Calculated properties

Formula	Case	Functional	Remark	Result
In-Ga-Zn oxide (amorphous, 1:4:1 metal atomic ratio)	Ga atom (bonded to 4 O and 1 H; to 5 O without the defect; 1.82 Å from the defect) at an O vacancy holding two H (charge +2; as one H on metal and a hydroxyl; the missing O was bonded to 3 Ga and 1 Zn; nearest metals Ga at 1.8 Å, Ga at 2.0 Å, Ga at 2.4 Å, Zn at 2.7 Å and Ga at 3.5 Å)	HSE06 on r2SCAN geometries	such values missed their lab check; a learned potential made the glass	quadrupole coupling C_Q of ⁷¹Ga 8.4 MHz
gaseous Mo(NtBu)	name: (tert-butylimido)molybdenum	G0W0@ωB97X-D3(BJ)//ωB97X-D3(BJ)	not checked against measurements; a ground state's spin is unsure	binding energy of occupied level 7 (counted from the highest, with levels of like energy grouped) 13.3 eV; binding energy of occupied level 8 (counted from the highest, with levels of like energy grouped) 14.1 eV; binding energy of occupied level 9 (counted from the highest, with levels of like energy grouped) 15.4 eV; binding energy of occupied level 10 (counted from the highest, with levels of like energy grouped) 15.7 eV; binding energy of occupied level 11 (counted from the highest, with levels of like energy grouped) 17.9 eV; binding energy of occupied level 12 (counted from the highest, with levels of like energy grouped) 22.5 eV
CuI + TiCl4 → CuCl + TiCl3I (gas-phase ligand exchange)	-	ωB97X-D3(BJ)	-	Cu-I distance (reacting bond in the first reactant) 2.37 Å; Cu-I Mayer bond order (reacting bond in the first reactant) 1.04; Hirshfeld charge on the Cu in the first reactant 0.36 e; Ti-Cl distance (reacting bond in the second reactant) 2.16 Å; Ti-Cl Mayer bond order (reacting bond in the second reactant) 1.20; Hirshfeld charge on the Ti in the second reactant 0.42 e
near-interface As vacancy at Al2O3 on As-terminated GaAs(001)	at a depth of 0.7 Å in GaAs, measured from interface 1 between its upper As-terminated (001) face and Al2O3	DFT-r2SCAN	one site in one model; shallow levels aren't counted; includes a wider rearrangement of the stack; the defect moves or rebonds away from this site	stable charge with the Fermi level at the VBM of GaAs 0.00 e; stable charge with the Fermi level at the CBM of GaAs -1 e